| Formula | Case | Theory | Remark | Result |
|---|---|---|---|---|
| amorphous Ga-Zn oxide (Ga:Zn = 5:1) | Ga atom (neighbours O at 1.85, 1.87 and 1.92 Å; H at 1.60 Å; nearest metal Ga at 2.80 Å; 1.6 Å from the defect) at an O vacancy holding one H (charge -1; as H on metal; the missing O was bonded to 3 Ga; nearest metals Ga at 1.5 Å, Ga at 1.5 Å, Ga at 1.8 Å, Ga at 3.3 Å and Ga at 3.5 Å) | LAK on r2SCAN geometries | such values missed their lab check; a learned potential made the glass; metals trap two of the electrons | quadrupole interaction constant C_Q of the ⁷¹Ga nucleus -25.0 MHz; ηQ 0.51 |
| amorphous ternary oxide containing indium and gallium in a mole ratio of 1 to 1 | Ga atom (bonded to 4 O; 3.93 Å from the defect) at an O vacancy holding one H (charge +1; as H on metal; the missing O was bonded to 1 In and 2 Ga; nearest metals Ga at 1.6 Å, In at 2.2 Å, Ga at 2.8 Å, In at 3.4 Å and Ga at 3.6 Å) | r2SCAN | such values missed their lab check; a learned potential made the glass; includes a lasting rearrangement of the glass | quadrupole interaction constant C_Q of the ⁷¹Ga nucleus 25.2 MHz; ηQ 0.85 |
| amorphous ternary oxide containing indium and gallium in a mole ratio of 1 to 2 | Ga atom (bonded to 5 O at 1.85 to 2.11 Å) (the higher in coupling of 2 such), no defects, quench #3 | r2SCAN | such values missed their lab check; a learned potential made the glass | quadrupole interaction constant C_Q of the ⁷¹Ga nucleus 24.6 MHz; ηQ 0.71 |
| a-InGaZnO4 obtained at a quenching rate of 3 K ps⁻¹ | Ga atom (bonded to 4 O; 3.22 Å from the defect) at interstitial H (charge -1; as H on metal; nearest metals Zn at 1.6 Å, Ga at 1.7 Å, Zn at 3.0 Å, Ga at 3.2 Å and In at 3.3 Å) | HSE06 on r2SCAN geometries | such values missed their lab check; a learned potential made the glass; usually not the lowest form at this charge | quadrupole interaction constant C_Q of the ⁷¹Ga nucleus -20.6 MHz |
| a-In–Ga–Zn–O with cation ratio In:Ga:Zn = 1:4:1 | Ga atom (bonded to 4 O; 3.73 Å from the defect) at an O vacancy (charge +2; the missing O was bonded to 2 Ga and 1 Zn; nearest metals Ga at 2.0 Å, Ga at 2.3 Å, Ga at 2.6 Å, Zn at 2.7 Å and In at 3.4 Å) | HSE06 on r2SCAN geometries | such values missed their lab check; a learned potential made the glass; includes a lasting rearrangement of the glass | quadrupole interaction constant C_Q of the ⁷¹Ga nucleus 11.6 MHz |
| amorphous ternary oxide containing indium and gallium in a mole ratio of 3 to 1 | Ga atom (bonded to 4 O; 3.77 Å from the defect) at an O vacancy holding one H (charge -1; as H on metal; the missing O was bonded to 2 In and 2 Ga; nearest metals Ga at 1.8 Å, In at 2.3 Å, In at 2.6 Å, Ga at 3.4 Å and Ga at 3.5 Å) | LAK on r2SCAN geometries | such values missed their lab check; a learned potential made the glass; the structure isn't a minimum in HSE06; it may ionize in a larger cell; metals trap two of the electrons, and in HSE06 such forms are almost never as stable as charge +1; includes a lasting rearrangement of the glass | quadrupole interaction constant C_Q of the ⁷¹Ga nucleus -10.7 MHz |
| amorphous Ga2O3 | Ga atom (neighbours O at 1.83, 1.84 and 1.92 Å; H at 1.60 Å; nearest metal Ga at 3.06 Å; 1.6 Å from the defect) at an O vacancy holding two H (charge +2; as one H on metal and a hydroxyl; the missing O was bonded to 3 Ga; nearest metals Ga at 1.9 Å, Ga at 2.3 Å, Ga at 2.5 Å, Ga at 2.7 Å and Ga at 2.9 Å) | LAK on r2SCAN geometries | such values missed their lab check; a learned potential made the glass; the sign means little, as η is near 1 | quadrupole interaction constant C_Q of the ⁷¹Ga nucleus 22.4 MHz; ηQ 0.96 |
| a-In–Ga–Zn–O with cation ratio In:Ga:Zn = 4:1:1 | Ga atom (bonded to 4 O; 3.90 Å from the defect) at an O vacancy (charge +2; the missing O was bonded to 3 In and 2 Zn; nearest metals In at 2.3 Å, Zn at 2.5 Å, In at 2.5 Å, Zn at 2.5 Å and In at 2.6 Å) | r2SCAN | such values missed their lab check; a learned potential made the glass; includes a lasting rearrangement of the glass | quadrupole interaction constant C_Q of the ⁷¹Ga nucleus 21.0 MHz; ηQ 0.89 |
| amorphous In-Ga oxide (In:Ga = 1:5) | Ga atom (bonded to 5 O; 3.41 Å from the defect) at an O vacancy (charge 0; the missing O was bonded to 3 Ga; nearest metals Ga at 1.4 Å, Ga at 1.7 Å, Ga at 2.8 Å, Ga at 3.1 Å and Ga at 3.3 Å) | r2SCAN | such values missed their lab check; a learned potential made the glass; includes a lasting rearrangement of the glass | quadrupole interaction constant C_Q of the ⁷¹Ga nucleus -12.6 MHz; ηQ 0.59 |
| amorphous ternary oxide containing indium and gallium in a mole ratio of 2 to 1 | Ga atom (bonded to 4 O; 3.94 Å from the defect) at an O vacancy holding one H (charge +1; as H on metal; the missing O was bonded to 1 In and 2 Ga; nearest metals Ga at 1.8 Å, Ga at 2.0 Å, In at 2.6 Å, In at 3.3 Å and In at 3.3 Å) | HSE06 on r2SCAN geometries | such values missed their lab check; a learned potential made the glass | quadrupole interaction constant C_Q of the ⁷¹Ga nucleus 29.7 MHz |
| amorphous Ga-Zn oxide (Ga:Zn = 1:2) | Ga atom (bonded to 4 O; 3.03 Å from the defect) at an O vacancy holding two H (charge +2; as one H on metal and a hydroxyl; the missing O was bonded to 1 Ga and 3 Zn; nearest metals Zn at 1.7 Å, Zn at 2.0 Å, Zn at 2.9 Å, Ga at 3.0 Å and Zn at 3.1 Å) | r2SCAN | such values missed their lab check; a learned potential made the glass; includes a lasting rearrangement of the glass | quadrupole interaction constant C_Q of the ⁷¹Ga nucleus 16.5 MHz; ηQ 0.51 |
| a-In–Ga–Zn–O with cation ratio In:Ga:Zn = 2:3:1 | Ga atom (bonded to 4 O; 3.60 Å from the defect) at interstitial H (charge +1; as a hydroxyl; nearest metals Ga at 2.4 Å, Ga at 2.6 Å, In at 2.7 Å, Ga at 2.8 Å and Ga at 3.0 Å) | HSE06 on r2SCAN geometries | such values missed their lab check; a learned potential made the glass | quadrupole interaction constant C_Q of the ⁷¹Ga nucleus 12.0 MHz |
| amorphous Ga-Zn oxide (Ga:Zn = 1:1) | Ga atom (bonded to 4 O; 2.71 Å from the defect) at interstitial H (charge -1; as H on metal; nearest metals Ga at 1.6 Å, Zn at 1.7 Å, Zn at 2.7 Å, Ga at 2.7 Å and Ga at 3.2 Å) | LAK on r2SCAN geometries | such values missed their lab check; a learned potential made the glass; usually not the lowest form at this charge; includes a lasting rearrangement of the glass | quadrupole interaction constant C_Q of the ⁷¹Ga nucleus -16.6 MHz |
| a-In–Ga–Zn–O with cation ratio In:Ga:Zn = 2:1:3 | Ga atom (bonded to 4 O; 3.31 Å from the defect) at interstitial H (charge -1; as H on metal; nearest metals In at 1.8 Å, Zn at 2.4 Å, Zn at 2.5 Å, In at 2.8 Å and Zn at 3.0 Å) | HSE06 on r2SCAN geometries | such values missed their lab check; a learned potential made the glass; usually not the lowest form at this charge | quadrupole interaction constant C_Q of the ⁷¹Ga nucleus -13.1 MHz |
| a-In–Ga–Zn–O with cation ratio In:Ga:Zn = 3:2:1 | Ga atom (bonded to 4 O at 1.83 to 1.89 Å) (the higher in coupling of 2 such), no defects, quench #8 | HSE06 on r2SCAN geometries | such values missed their lab check; a learned potential made the glass | quadrupole interaction constant C_Q of the ⁷¹Ga nucleus 16.0 MHz |
| amorphous ternary oxide containing gallium and zinc in a mole ratio of 2 to 1 | Ga atom (bonded to 4 O; 3.48 Å from the defect) at an O vacancy (charge +2; the missing O was bonded to 2 Ga and 2 Zn; nearest metals Ga at 2.1 Å, Zn at 2.2 Å, Ga at 2.4 Å, Ga at 3.5 Å and Zn at 3.5 Å) | r2SCAN | such values missed their lab check; a learned potential made the glass; includes a lasting rearrangement of the glass | quadrupole interaction constant C_Q of the ⁷¹Ga nucleus 13.5 MHz; ηQ 0.72 |
| a-In–Ga–Zn–O with cation ratio In:Ga:Zn = 5:1:6 | Ga atom (bonded to 4 O; 3.93 Å from the defect) at an O vacancy (charge +2; the missing O was bonded to 1 In and 3 Zn; nearest metals Zn at 2.2 Å, In at 2.3 Å, Zn at 2.3 Å, Zn at 2.9 Å and Zn at 3.7 Å) | LAK on r2SCAN geometries | such values missed their lab check; a learned potential made the glass; includes a lasting rearrangement of the glass | quadrupole interaction constant C_Q of the ⁷¹Ga nucleus -16.7 MHz |
| amorphous ternary oxide containing gallium and zinc in a mole ratio of 1 to 5 | Ga atom (bonded to 4 O at 1.84 to 1.89 Å), no defects, quench #4 | r2SCAN | such values missed their lab check; a learned potential made the glass | quadrupole interaction constant C_Q of the ⁷¹Ga nucleus 11.1 MHz; ηQ 0.49 |
| a-In–Ga–Zn–O with cation ratio In:Ga:Zn = 1:3:2 | Ga atom (bonded to 4 O at 1.82 to 1.86 Å), no defects, quench #6 | r2SCAN | such values missed their lab check; a learned potential made the glass | quadrupole interaction constant C_Q of the ⁷¹Ga nucleus 23.0 MHz; ηQ 0.38 |
| amorphous In-Ga-Zn oxide (In:Ga:Zn = 1:2:1) | Ga atom (with a share of the trapped electrons; neighbours O at 1.94, 2.01 and 2.07 Å; nearest metal Zn at 2.46 Å; 1.85 Å from the defect) at an O vacancy holding one H (charge -1; as H on metal; the missing O was bonded to 1 In, 1 Ga and 1 Zn; nearest metals Zn at 1.7 Å, Ga at 1.9 Å, In at 2.6 Å, Ga at 3.0 Å and Ga at 3.4 Å) | r2SCAN | such values missed their lab check; a learned potential made the glass; it may ionize in a larger cell; metals trap two of the electrons, and in HSE06 such forms are almost never as stable as charge +1 | quadrupole interaction constant C_Q of the ⁷¹Ga nucleus -29.4 MHz; ηQ 0.40 |
| a-In–Ga–Zn–O with cation ratio In:Ga:Zn = 1:3:6 | Ga atom (bonded to 4 O; 2.96 Å from the defect) at an O vacancy (charge +2; the missing O was bonded to 1 Ga and 3 Zn; nearest metals Zn at 2.0 Å, Zn at 2.5 Å, Zn at 2.8 Å, Zn at 2.8 Å and Ga at 3.0 Å) | r2SCAN | such values missed their lab check; a learned potential made the glass; includes a lasting rearrangement of the glass | quadrupole interaction constant C_Q of the ⁷¹Ga nucleus -13.5 MHz; ηQ 0.39 |